Calculated properties

compound & symmetry & case & method & remark & result \\
\hline
Ca3LaSb3 & P213 & - & HSEsol & - & computed energy band gap 1.18 eV \\
tin ditelluride & P-3m1 & - & r2SCAN+rVV10 & - & ΔH_f -0.14 eV atom⁻¹ \\
NaBaCdBi & F-43m & temperature: 300, bands: hse06, carriers: holes, doping: 19 & phonons at Γ and the response to a field (r2SCAN+rVV10) & - & low-frequency dielectric constant used as input to AMSET 49.5; effective polar phonon energy 11 meV \\
manganese gallium oxide & Fd-3m & - & r2SCAN+U & - & maximum phonon frequency ω_max at the Gamma point (no NAC) 705 cm-1; relative contribution of the strongest band to the total infrared intensity 61 %; maximum IR mode intensity 2667 km/mol per formula unit; summed intensity of all IR-active modes per unit volume 58.05 km/mol per Å³; position of the strongest IR band 386 cm-1 \\
dibarium germanate & Pnma & - & r2SCANh & without LO-TO splitting & highest Γ-point phonon frequency 784 cm-1 \\
magnesium orthovanadate & R-3m & - & r2SCAN meta-GGA & - & magnetic moment 0.00 μ_B/atom \\
PrWN3 & Pna21 & - & r2SCANh & 4f levels left out & computed energy band gap 1.81 eV \\
CdAu2SnS4 & P-42c & - & r2SCAN meta-GGA & - & modulus of rigidity 9 GPa; Young's modulus 24 GPa \\
TiVAl4B12 & P6/mmm & - & r2SCAN meta-GGA & - & volume 8.3 Å^3/atom \\
Ba5Nb2O9 & P6_3/mmc & - & HSE06 hybrid DFT & - & ΔH_f -2.78 eV atom⁻¹ \\
Ba2ZrWO6 & Fm-3m & - & r2SCAN meta-GGA & - & maximum atomic magnetic moment μ_max 0.67 μB; saturation magnetic polarisation J_s 0.00 T; absolute value of the spin polarization at E_F 0.00 %; energy by which FM order is favored over the best competing order -101 meV per magnetic atom \\
Li2ScZrSb8O15N & C2 & - & Meep, on r2SCAN+rVV10 with the gap of HSE06 & - & polarization extinction ratio (PER) of the wire grid at 193 nm 47.6 dB; wire-grid transmittance T at λ = 193 nm 28 % \\
Cs3SrSiS4I & P2_1/c & - & r2SCAN meta-GGA & - & compression modulus 15 GPa \\
Ac2Ti2O7 & Imma & - & HSE06 hybrid DFT & - & computed minimum vertical gap between the valence and conduction bands 4.17 eV \\
K2WO3(TeO3) & P2_13 & - & HSE06 hybrid DFT & - & computed minimum vertical gap between the valence and conduction bands 4.87 eV; computed E_g (with SOC) 4.45 eV; ρ 5.02 g/cm³; decomposition energy (negative if stable) 49 meV per atom \\
DyAl2C2 & P-3m1 & - & r2SCAN meta-GGA & - & volume 12.7 Å^3/atom \\
CeHf7O16 & P-1 & - & r2SCAN meta-GGA & - & ρ 9.55 g/cm³; decomposition energy (negative if stable) 33 meV per atom; cohesive energy (E_coh) 7.67 eV atom⁻¹ \\
Pr3YN4 & I-43m & - & r2SCAN meta-GGA & - & ρ 6.94 g/cm³; decomposition energy (negative if stable) 27 meV per atom \\
Mg11NiO12 & P4/mmm & - & r2SCAN+U & - & energy by which FM order is favored over the best competing order -94 meV per magnetic atom \\
NiPtS2Br2(10-16) slab & P-3m1 & - & r2SCAN+rVV10 & - & surface energy 0.79 J/m² \\
sodium tin tribromide & R3c & - & r2SCAN+rVV10 & - & minimum principal piezoelectric strain coefficient for a field along the polar axis 18.2 pC/N; highest piezoelectric coupling k² for thickness-shear vibration 47.7 % \\
MgBe13Te14 & P3 & - & r2SCAN meta-GGA & - & computed energy band gap 2.64 eV \\
Li2Zn2InGaP4 & P-4m2 & - & HSE06 hybrid DFT & - & computed energy band gap 1.47 eV \\
Ag3Ge2Si3P6 & I-43m & temperature: 300 & Boltzmann equation in PET-MAD, on a structure that the potential relaxed and DFT didn't & - & mean ratio of phonon linewidth to phonon frequency at room temperature from the Boltzmann equation with MLIP force constants 9.80 % \\